According to GGA-PBEsol, a (100)-oriented AgIrMoW surface (Pmma) (thickness t = 8.9 Å) has an electronic density of states near the Fermi level (within about 0.2 eV) of 0.829 states/eV per atom.

At the HSE level, the (110) surface of YAg8 (I4/mmm) (6.2 Å film) shows an electronic density of states near the Fermi level (within about 0.2 eV) of 0.321 states/eV per atom.

At the GGA-PBEsol level, a (001)-oriented CuZrSi surface (Pnma) (thickness t = 3.6 Å) shows an electronic density of states near the Fermi level (within about 0.2 eV) of 0.850 states/eV per atom.

According to HISS, a (100)-oriented NiHf2Si2 surface (P4/mbm) (thickness t = 12.3 Å) has an electronic density of states near the Fermi level (within about 0.2 eV) of 0.269 states/eV per atom.

According to r²SCAN, In4MgCa3 (P4/mmm) has an electronic density of states near the Fermi level (within about 0.2 eV) of 0.336 states/eV per atom.

According to r²SCAN, NiThSi (I41md) has an electronic density of states near the Fermi level (within about 0.2 eV) of 0.772 states/eV per atom.

At the GGA-PBEsol level, a (110)-oriented Ni3Pt2 surface (I4/mmm) (thickness t = 7.6 Å) shows an electronic density of states near the Fermi level (within about 0.2 eV) of 1.686 states/eV per atom, a DOS spin polarization near E_F of -54.88 % and a maximum atom-resolved spin moment of 0.751 μB.

According to BEEF-vdW, a (110) film of Co2PtNi2 (about 7 Å thick (on the ordered crystal's own axes)) has an electronic density of states near the Fermi level (within about 0.2 eV) of 1.293 states/eV per atom, a DOS spin polarization near E_F of -67.31 % and a maximum atom-resolved spin moment of 1.847 μB.